formula  symmetry  system  functional  remark  surface energy γ [J m⁻²]
Sr4S3  R-3m  (10-11) surface, 10.9 Å film  DFT-PBEsol  -  0.87
CsCl-type CaPd  Pm-3m, No. 221  (110) surface plane, film thickness 9.8 Å  r2SCAN+D3(BJ)-ATM  -  0.94
GaSb  R-3m, No. 166  (11-20) surface plane, film thickness 8.7 Å  r2SCAN+SOC  doubtful: it includes the strain energy of another functional's geometry  0.59
Ca6Sn2O  P-3m1, No. 164  (0001) surface plane, film thickness 11.3 Å  HISS  doubtful: it includes the strain energy of another functional's geometry  0.82
CoSn8  P-62m  (10-10) surface, 13.9 Å film  DFT-PBEsol  -  0.37
MnPt3Sb8  R-3, No. 148  (0001) surface plane, film thickness 7.4 Å  DFT-r2SCAN  not the ground state; doubtful: it includes the strain energy of another functional's geometry  1.07
InSbSe2  R-3m, No. 166  (11-20) surface plane, film thickness 14.6 Å  DFT-PBEsol  -  0.39
Li2SiO3  Cmc2_1, No. 36  (110) surface plane, film thickness 9.3 Å  PBEsol+D3(BJ)  doubtful: it includes the strain energy of another functional's geometry  1.33
Ti3Zn2Ga  P4/mmm, No. 123  (110) surface plane, film thickness 5.9 Å  r2SCAN+D3(BJ)+SOC  doubtful: it includes the strain energy of another functional's geometry  2.14
Gd2ZrO5  Cmcm, No. 63  (001) surface plane, film thickness 16.3 Å  SevenNet-l3i5 (machine-learned potential)  -  1.07
Ca4PtAu  P4/mmm, No. 123  (101) surface plane, film thickness 16.2 Å  DFT-r2SCAN  -  0.49
Cs3GaF6  R-3  (11-20) surface, 13.4 Å film  DFT (LDA)  doubtful: it includes the strain energy of another functional's geometry  0.32
Hf6GaSb2  P-62m, No. 189  (10-10) surface plane, film thickness 13.0 Å  MACE-MPA-0 (machine-learned potential)  -  1.36
PbCdSn2Te4  C2/m, No. 12  (010) surface plane, film thickness 8.8 Å  DFT-PBEsol  -  0.29
ScIn3S6  P2_1/m, No. 11  (010) surface plane, film thickness 3.8 Å  DFT-r2SCAN  -  0.23
La3Cu  Imm2  (100) surface, 5.4 Å film  DFT-r2SCAN  -  0.91
Co3PdNi2  P4/mmm, No. 123  (101) surface plane, film thickness 9.8 Å  DFT-PBEsol  -  2.48
V2In  I4/mmm, No. 139  (100) surface plane, film thickness 4.7 Å  PET-OMat-S (machine-learned potential)  -  1.81
RuIr8  I4/mmm, No. 139  (110) surface plane, film thickness 11.5 Å  SevenNet-0 (machine-learned potential)  -  2.71
TiPt2Zn2  C2/m  (001) surface, 8.8 Å film  DFT-PBEsol  -  1.57
NbW4Mo  Amm2  (010) surface, 6.3 Å film  DFT-HSE06  doubtful: it includes the strain energy of another functional's geometry  4.12
Ba2BiSbO6  C2/m, No. 12  (010) surface plane, film thickness 6.0 Å  DFT (LDA)  doubtful: it includes the strain energy of another functional's geometry  0.98
Al2AsSb  R-3m, No. 166  (010) surface plane, film thickness 3.8 Å  DFT-r2SCAN  -  0.39
Sc3GeTe2  Fddd, No. 70  (001) surface plane, film thickness 18.0 Å  DFT (LDA)  doubtful: it includes the strain energy of another functional's geometry  1.49
CoPt6Ni5  Cmmm, No. 65  (010) surface plane, film thickness 5.7 Å  EAM (force field)  -  2.48
Ta5W  P4/mmm, No. 123  (110) surface plane, film thickness 4.6 Å  r2SCAN+SOC  -  2.75
HgZnSeTe  Pmn2_1, No. 31  (100) surface plane, film thickness 6.4 Å  DFT-r2SCAN  -  0.23
Cs2GeCl5Br  I4mm  (100) surface, 3.7 Å film  DFT-HSE06  -  0.11
Ba2In  Pnma  (100) surface, 15.7 Å film  SOGGA  doubtful: it includes the strain energy of another functional's geometry  0.52
La4ZnAl2  R-3m  (10-11) surface, 4.5 Å film  rev-vdW-DF2  doubtful: it includes the strain energy of another functional's geometry  1.04
V5Co8  R-3m, No. 166  (10-11) surface plane, film thickness 11.8 Å  BEEF-vdW  doubtful: it includes the strain energy of another functional's geometry  2.73
Ca3CrN3  Cmcm  (001) surface, 12.5 Å film  DFT-HSE06  doubtful: it includes the strain energy of another functional's geometry  0.85